Simulation summary

| Formula | Case | Theory | Remark | Minimum C-Ta distance between adsorbate C and surface Ta [angstrom] | Minimum Pt-Ta distance between adsorbate Pt and surface Ta [angstrom] | Minimum H-Ta distance between adsorbate H and surface Ta [angstrom] | Largest Pt-C bond length change upon adsorption [angstrom] | Largest-magnitude change in C-C bond length on adsorption (signed) [angstrom] | Largest C-H bond length change upon adsorption [angstrom] |
|---|---|---|---|---|---|---|---|---|---|
| Pt(MeCp)Me3 adsorbed on bare cubic TaN(100), distorted | coverage 0.65 per nm², intact | r²SCAN+rVV10 | partly dissociated, with a bond stretched by over 18%; the thin slab distorts; the surface is metastable, as it has a lower form | 2.32 | 2.65 | 2.26 | 1.592 | -0.059 | 0.026 |